According to DFT-r2SCAN, CdS (P63mc) (wurtzite structure, in tension along [0001], other stresses relaxed) has a smallest cadmium–sulfur separation at maximum stress between atoms that were neighbours at zero strain of 2.57 Å and a d_max(Cd–S) at peak stress over pairs that are neighbors at zero strain of 2.84 Å.